[DFT-r2SCAN] tetragonal Sr2Pd4ZnIn3 (P-4m2): bulk resistivity times mean free path along the axis where the product is largest = 30.0 ×10⁻¹⁶ Ω m²
[DFT-r2SCAN] orthorhombic Au4Sb (Imma): bulk resistivity times mean free path along the axis where the product is largest = 25.5 ×10⁻¹⁶ Ω m²
[r2SCAN+rVV10] tetragonal La2SeS (P4/mmm): bulk resistivity times mean free path along the axis where the product is largest = 12.2 ×10⁻¹⁶ Ω m²
[DFT-r2SCAN] orthorhombic Zr4InN2 (Cmcm): bulk resistivity times mean free path along the axis where the product is largest = 37.3 ×10⁻¹⁶ Ω m²
[DFT-r2SCAN] rhombohedral Sr3LaPd8 (R3m): bulk resistivity times mean free path along the axis where the product is largest = 20.0 ×10⁻¹⁶ Ω m²
[DFT-r2SCAN] YSc2AlO (P4/mmm): bulk resistivity times mean free path along the axis where the product is largest = 12.9 ×10⁻¹⁶ Ω m²
[DFT-r2SCAN] rhombohedral Zr2Ta3Fe (R-3m): bulk resistivity times mean free path along the axis where the product is largest = 24.9 ×10⁻¹⁶ Ω m²
[DFT-r2SCAN] Ce2Ni3ZnSi4 (P-4m2): bulk resistivity times mean free path along the axis where the product is largest = 34.2 ×10⁻¹⁶ Ω m²
[DFT-r2SCAN] Sr3Cu2In9 (Immm): bulk resistivity times mean free path along the axis where the product is largest = 25.9 ×10⁻¹⁶ Ω m²
[DFT-r2SCAN] tetragonal Sc5IrAl4 (P4/mmm): bulk resistivity times mean free path along the axis where the product is largest = 34.9 ×10⁻¹⁶ Ω m²
[DFT-r2SCAN] RuIr5Ga6 (Immm): bulk resistivity times mean free path along the axis where the product is largest = 20.0 ×10⁻¹⁶ Ω m²
[DFT-r2SCAN] Y3NiZn3 (Imm2): bulk resistivity times mean free path along the axis where the product is largest = 46.4 ×10⁻¹⁶ Ω m², current spin polarisation P = -1 %